DFT results

crystal & symmetry & functional & result \\
\hline
CsRb(N$_3$)$_2$ & I422 & r²SCAN shifted to the HSE06 gap & RI (long-wavelength limit) 1.72; ε$_{inf}$ 2.95; n(589 nm) 1.75; double refraction at long wavelengths 0.342; birefringence at 589 nm 0.378; constringence 28 \\
RbMnScSe$_3$ & Cmcm & r²SCAN+rVV10 shifted to the HSE06 gap & RI (long-wavelength limit) 2.42; ε$_{inf}$ 5.84; n(589 nm) 2.66; double refraction at long wavelengths 0.258; birefringence at 589 nm 0.425; direct absorption onset at α = 1 μm⁻¹ 2.74 eV \\
Sr6Sb3P & P21/c & r²SCAN+rVV10 shifted to the HSE06 gap & RI (long-wavelength limit) 2.78; ε$_{inf}$ 7.70; n(589 nm) 3.67; double refraction at long wavelengths 0.067; birefringence at 589 nm 0.324; direct absorption onset at α = 1 μm⁻¹ 1.60 eV \\
Tl$_2$MgTe$_2$ & Ibam & r²SCAN+rVV10 shifted to the HSE06 gap & RI (long-wavelength limit) 3.10; ε$_{inf}$ 9.61; n(589 nm) 3.90; double refraction at long wavelengths 0.211; birefringence at 589 nm 0.424; direct absorption onset at α = 1 μm⁻¹ 1.83 eV \\
Nb$_2$Se$_9$ & P-1 & r²SCAN+rVV10 shifted to the HSE06 gap & RI (long-wavelength limit) 3.04; ε$_{inf}$ 9.27; n(589 nm) 3.69; double refraction at long wavelengths 0.517; birefringence at 589 nm 1.275; direct absorption onset at α = 1 μm⁻¹ 1.56 eV \\
Ac$_2$HgO$_2$S$_2$ & P-3m1 & r²SCAN+rVV10 shifted to the HSE06 gap & RI (long-wavelength limit) 2.12; ε$_{inf}$ 4.48; n(589 nm) 2.19; double refraction at long wavelengths 0.375; birefringence at 589 nm 0.436; constringence 20 \\
CrPO4 & Pnma & r²SCAN+U shifted to the HSE06 gap & RI (long-wavelength limit) 1.84; ε$_{inf}$ 3.39; n(589 nm) 1.88; double refraction at long wavelengths 0.049; birefringence at 589 nm 0.052; constringence 35 \\
C$_{11}$H$_6$ClO$_3$P & P-1 & r²SCAN+rVV10 shifted to the HSE06 gap & RI (long-wavelength limit) 1.93; ε$_{inf}$ 3.72; n(589 nm) 2.03; double refraction at long wavelengths 0.446; birefringence at 589 nm 0.538; constringence 11 \\